DFT results

3C-silicon carbide, Ag_C; r2SCAN with HSE06 band edges (remark: a further charge may be stable); highest stable charge state: 3 e; lowest charge state that is stable: 0.00 e
rock-salt ScP [Fm-3m], r2SCAN structure; LAK + Boltzmann transport with a constant mean free path (remark: not checked against measurements); three-axis average of the transverse orbital MR at a field-mean free path product of 100 T nm: 1.5 %; three-axis average of the transverse orbital MR at a field-mean free path product of 1000 T nm: 83 %; orbital Δρ∥/ρ0 averaged over three axes at Bℓ = 100 T·nm: 0.10 %; orbital Δρ∥/ρ0 averaged over three axes at Bℓ = 1000 T·nm: 1.5 %